Calculations on Y11Pt4Zn9 (space group Cmmm) with r²SCAN yield a plasma energy ħω_p of 2.82 eV, a root-mean-square Fermi velocity of 3.15 ×10⁵ m/s, a bulk resistivity × electron mean free path of 21.5 ×10⁻¹⁶ Ω m², a smallest principal plasma frequency of 2.00 eV, a maximum Drude plasma frequency of 3.72 eV and a ρλ product along the best axis of 13.9 ×10⁻¹⁶ Ω m².